| Formula | Case | Method | Remark | Result |
|---|---|---|---|---|
| fcc Rh(111)–fcc Rh(111) contact with a bcc Mo(110) interlayer 7 monolayers thick | films in order from the bottom, supercell of 6/5/6 surface cells, strained ≤ 3% to match, close-packed rows of each film at 19° then 19° to those of the film below, lower and upper leads as twin variants | r2SCAN + Landauer transport | this method missed its lab check on sharp joins of pure metals; an idealized interface; it has moments that may be an artifact | specific resistance 1.92 fΩ m²; mean electron reflection probability 81.1 %; Landauer conductance per area 0.4231 ×10¹⁵ S/m² |
| W(110)/RuAl(110) interface (bcc W, CsCl-type RuAl) | written bottom/top, 11:6 surface unit cells matched, mismatch strain up to 0.9%, each crystal twisted by 9° from the previous one (close-packed rows) | PBEsol with spin–orbit coupling + Landauer transport | the same calculation in r2SCAN missed its lab check on sharp joins of pure metals; an idealized interface | specific resistance 1.59 fΩ m²; mean electron reflection probability (incident from the lower W) 50.2 %; mean electron reflection probability (incident from the upper RuAl) 71.2 %; Landauer conductance per area 0.3804 ×10¹⁵ S/m² |
| Si-terminated fluorite CoSi2(111) / CsCl-type IrAl(110) junction | listed from the bottom up, strained by up to 2.3%, each crystal's close-packed rows turned from the last one's by 9° | PBEsol + Landauer transport | the same calculation in r2SCAN missed its lab check on sharp joins of pure metals; an idealized interface | specific resistance 5.05 fΩ m²; mean electron reflection probability (incident from the lower CoSi2) 83.0 %; mean electron reflection probability (incident from the upper IrAl) 57.8 %; Landauer conductance per area 0.1393 ×10¹⁵ S/m² |
| the bcc W(110) / 3 O atoms per nm² / fcc Cu(111) junction | listed from the bottom up, matched at 14:18 surface cells, strained by up to 1.3%, each crystal's close-packed rows turned from the last one's by 6° | PBEsol + Landauer transport | the same calculation in r2SCAN missed its lab check on sharp joins of pure metals; an idealized interface | specific resistance 1.59 fΩ m²; mean electron reflection probability (incident from the lower W) 56.5 %; mean electron reflection probability (incident from the upper Cu) 65.6 %; Landauer conductance per area 0.3842 ×10¹⁵ S/m² |